## Sr3Mn2AmO8 [Amm2]
HSE06 results
theoretical band gap: 0.00 eV